Computed values

[DFT (r2SCAN)] monoclinic Li2MnSbSe4 (#10): mean Bader basin volume (Li) = 4.0 Å³, mean Bader basin volume (Mn) = 12.2 Å³, mean Bader basin volume (Sb) = 19.9 Å³, mean Bader basin volume (Se) = 32.2 Å³
[r2SCAN+U] monoclinic BaF7WZn (#14): volume = 14.0 Å³ per atom
[r2SCAN+rVV10] triclinic F6HTc (#2): nearest neighbours (H–F) = 1.14 Å, nearest neighbours (Tc–F) = 1.84 Å
[hybrid DFT (HSE06)] Cs3Pb2PaS6 (C2/m): calculated least direct gap = 2.78 eV, calculated band gap with spin-orbit coupling = 2.54 eV, calculated least direct gap with spin-orbit coupling = 2.64 eV
[r2SCAN+rVV10] LiAgPuCl6 (P-31c): site moments (Ag) = -0.03 μB, site moments (Pu) = 3.90 μB
[r2SCAN shifted to the HSE06 gap] orthorhombic Ca2S4Zr (#55): refractive index at 589 nm (along a) = 2.61, refractive index at 589 nm (along b) = 2.61, refractive index at 589 nm (along c) = 2.78
[r2SCAN+rVV10] C10H10F6O (P-1): field gradient Vzz (O) = -17.3 ×10²¹ V/m², field gradient's asymmetry (O) = 0.30, quadrupole coupling size (O) = 10.7 MHz, highest NQR line (O) = 3.16 MHz
[DFT (r2SCAN)] monoclinic Co4FeGe (#12) (remark: metallic, and in good metals electrons carry most of the heat): bulk over shear modulus = 2.06, longitudinal sound speed = 5.86 km/s, transverse sound speed = 3.18 km/s, mean sound speed = 3.55 km/s, Debye temperature = 468 K, minimum lattice thermal conductivity = 1.3 W/(m K)
[r2SCAN+U] monoclinic FeMgMo3O14V (#4): energy above hull = 16 meV/atom, density = 3.62 g/cm³
[hybrid DFT (HSE06)] monoclinic AgC2Na3O6 (#12): calculated least direct gap = 4.02 eV, calculated band gap with spin-orbit coupling = 4.00 eV
[DFT (r2SCAN)] monoclinic F8Np2Rb (#12): calculated whole band gap of the insulating spin = 6.46 eV
[DFT (r2SCAN)] Na3Pu3VS8 (R-3m): mean Bader charge (Na) = 0.87 e, mean Bader charge (Pu) = 1.87 e, mean Bader charge (V) = 1.58 e, mean Bader charge (S) = -1.22 e
[DFT (r2SCAN)] NbPd2Pt2 (C2/m): elastic constant (C44) = 115 GPa, elastic constant (C55) = 76.6 GPa, elastic constant (C66) = 116 GPa, elastic constant (C15) = 27.3 GPa, elastic constant (C25) = -1.1 GPa, elastic constant (C35) = -31.5 GPa
[DFT (r2SCAN)] SrCuAlSi2 (I-4m2): mean Bader basin volume (Sr) = 17.6 Å³, mean Bader basin volume (Cu) = 16.0 Å³, mean Bader basin volume (Al) = 8.3 Å³, mean Bader basin volume (Si) = 25.1 Å³
[DFT (r2SCAN)] monoclinic dicopper tin trisulfide, Mössbauer signal from 119Sn nuclei: isomer shift against CaSnO3 or SnO2 (Sn) = 1.80 mm/s, quadrupole splitting (Sn) = 0.94 mm/s, field gradient Vzz (Sn) = -10.5 ×10²¹ V/m², field gradient's asymmetry (Sn) = 0.70
[DFT (r2SCAN)] monoclinic Ba2O6SrTa (#14): quadrupole coupling size (Sr) = 17.9 MHz, highest NQR line (Sr) = 2.85 MHz, field gradient Vzz (Ta) = -4.02 ×10²¹ V/m², field gradient's asymmetry (Ta) = 0.88, quadrupole coupling size (Ta) = 308 MHz, highest NQR line (Ta) = 60.6 MHz